Computed values

r2SCAN+U predicts that the (110) surface of Li2NiF4 in Imma has a surface energy per unit area of 0.60 J/m^2.
r2SCAN meta-GGA predicts that Y4HfN5 in C2/m has a modulus of rigidity of 142 GPa and a Young's modulus of 339 GPa.